Formula; Space group; System; Method; Remark; Result
Be₂O₁₀P₃Rb; C2/c; holes; HSE06 + spin-orbit coupling; The holes are so heavy that they may hop rather than move in bands, which the calculation assumes; "S (600 K, doping 1e+18 cm⁻³) 799 uV/K; S (600 K, doping 1e+19 cm⁻³) 600 uV/K; S (600 K, doping 1e+20 cm⁻³) 402 uV/K; S (600 K, doping 1e+21 cm⁻³) 196 uV/K"
IGZO; R3m; electrons; HSE06 + spin-orbit coupling; -; "S (600 K, doping 1e+18 cm⁻³) -405 uV/K; S (600 K, doping 1e+19 cm⁻³) -215 uV/K; S (600 K, doping 1e+20 cm⁻³) -71 uV/K"